Simulation summary

- Sc2ZrCoCu2Al3 (Amm2), neutral Sc vacancy, 36-atom cell, from the pure elements: PET-MAD-S 1.6 (machine-learned potential) formation energy 3.84 eV
- Ba₂Zn₃In₄Sn (P-4m2), neutral zinc-on-indium antisite (site 2 of 3), 30-atom cell, from the pure elements: r²SCAN+SOC (remark: doubtful: it includes the strain energy of another functional's geometry) formation energy 0.61 eV
- PtSiSb (Pbca), neutral Pt-on-Sb antisite, 24-atom cell, from the pure elements: r²SCAN+SOC (remark: doubtful: it includes the strain energy of another functional's geometry) formation energy 1.59 eV
- Pb₄AsI₅ (P-1), neutral native arsenic interstitial, 30-atom cell, from the pure elements: r²SCAN+rVV10 (remark: doubtful) formation energy 1.37 eV
- ZrMoSeTe₃ (P3m1), neutral molybdenum-on-zirconium antisite, 24-atom cell, from the pure elements: DFT-LDA (remark: doubtful: it includes the strain energy of another functional's geometry) formation energy 2.42 eV
- BaTiO3 (C2/m), neutral O vacancy (site 2 of 3), 30-atom cell, from the pure elements: GGA-PBEsol formation energy 5.73 eV
- Zr7TiN8 (P4/mmm), neutral H interstitial, 32-atom cell, from the pure elements: r²SCAN+SOC formation energy 1.42 eV
- Ca2Cu3Ga (P63/mmc), neutral Ca-on-Ga antisite, 36-atom cell, from the pure elements: GGA-PBEsol formation energy 2.64 eV
- CeCu2In (Fm-3m), neutral Cu-on-Ce antisite, 32-atom cell, from the pure elements: GGA-PBEsol formation energy 1.88 eV
- Ra₂ZrSnO₆ (Fm-3m), neutral zirconium-site vacancy, 40-atom cell, from the pure elements: r²SCAN formation energy 17.46 eV
- Cs₅CuBi₂ (R-3m), neutral bismuth-site vacancy, 32-atom cell, from the pure elements: r²SCAN formation energy 3.45 eV
- MgMnSe₂O₈ (I-4m2), neutral oxygen-site vacancy (site 2 of 2), 36-atom cell, from the pure elements: r²SCAN formation energy 0.77 eV